{"formula": "monoclinic PbS₆Sn₅", "sg": "C2/m, No. 12", "xc": "DFT-r2SCAN", "volumetric mass density [g/cc]": 5.522, "avg. NN distance rNN [angstrom]": 2.864, "unit cell dimension a [angstrom]": 7.162, "length of lattice vector b [angstrom]": 12.37, "lattice parameter c [angstrom]": 7.147, "conventional unit-cell parameter β [°]": 109.4}
{"formula": "orthorhombic F₆IrO₂P", "sg": "Cmmm, No. 65", "xc": "HSE06+D3", "volumetric mass density [g/cc]": 4.525, "avg. NN distance rNN [angstrom]": 1.748, "unit cell dimension a [angstrom]": 5.780, "length of lattice vector b [angstrom]": 8.148, "lattice parameter c [angstrom]": 5.753, "average distance from the P site to its 2 nearest neighbors [angstrom]": 1.431}
{"formula": "hexagonal CoRuW", "sg": "P6₃/mmc, No. 194", "xc": "DFT-r2SCAN", "volumetric mass density [g/cc]": 14.52, "avg. NN distance rNN [angstrom]": 2.475, "unit cell dimension a [angstrom]": 4.170, "lattice parameter c [angstrom]": 5.223, "average distance from the W site to its 11 nearest neighbors [angstrom]": 2.625}
{"formula": "tetragonal Mo₂NbW₅", "sg": "P4/mmm, No. 123", "xc": "DFT-r2SCAN", "volumetric mass density [g/cc]": 15.57, "avg. NN distance rNN [angstrom]": 2.748, "unit cell dimension a [angstrom]": 6.354, "lattice parameter c [angstrom]": 6.360}